First-principles data

Crystal & Space group & Method & Result \\
\hline
Mn$_3$Ge & Pm$\bar{3}$n & DFT (r2SCAN) & magnitude of C$_Q$(Ge) 8.08 MHz; highest Ge NQR frequency 1.35 MHz \\
olivine MgLiAsO$_4$ & - & DFT (r2SCAN) & magnitude of C$_Q$(Mg) 4.65 MHz; highest Mg NQR frequency 1.39 MHz; electric field gradient V$_{zz}$ at As -3.17 ×10²¹ V/m²; arsenic electric field gradient (EFG) asymmetry parameter 0.70; magnitude of C$_Q$(As) 23.8 MHz; highest As NQR frequency 12.8 MHz \\
SbSe$_2$H & Pnma & r2SCAN+rVV10 & magnitude of C$_Q$(H) 0.114 MHz; highest H NQR frequency 0.086 MHz \\
C$_9$H$_{13}$NO$_2$S & P2$_1$ & r2SCAN+rVV10 & magnitude of C$_Q$(S) 5.98 MHz; highest S NQR frequency 3.11 MHz \\